Simulation summary

CuMg$_2$Ca$_2$ [R$\bar{3}$m, no. 166], (11$\bar{2}$0) surface plane, 10.4 Å film / HISS / work function φ: 3.32 eV
AlAu$_2$Pd$_3$ [Cmmm, no. 65], (010) surface plane, 12.4 Å film / PBEsol / work function φ: 5.01 eV
Cu$_5$NiPt$_4$ [C2/m, no. 12], (100) surface plane, 13.0 Å film / r2SCAN (remark: doubtful) / work function φ: 4.96 eV
ReMo$_3$TaS$_{10}$, In on the Mo site (site 3 of 3) in a sheet, 1 in 6 / PBEsol / work function φ: 5.23 eV
Nb$_6$Ta [I4/mmm, no. 139], (100) surface plane, 4.9 Å film / HISS / work function φ: 3.63 eV
B2 AuSc, (110) surface plane, 14.2 Å film / HSEsol / work function φ: 3.78 eV
Zn$_6$AuPd$_2$ [P$\bar{6}$2m, no. 189], (10$\bar{1}$0) surface plane, 19.1 Å film / r2SCAN / work function φ: 4.62 eV
AlDy, (110)-oriented film, about 10 Å thick, with Lu for the outermost Dy / PBEsol / work function φ: 3.83 eV
orthorhombic tungsten phosphide, (010) surface plane, 4.8 Å film / PBEsol / work function φ: 4.69 eV
PtAg2 [P-3m1], (10-11) surface, 6.9 Å film / r2SCAN+SOC / work function φ: 4.61 eV
BiAu$_4$Pd$_4$, (100)-oriented film, about 9 Å thick (on the ordered crystal's own axes), with Cd for the outermost Au / EV93 / work function φ: 3.78 eV
IrRh2CoAl4 [R-3m], (10-10) surface, 6.0 Å film / HSE06 (remark: doubtful) / work function φ: 4.34 eV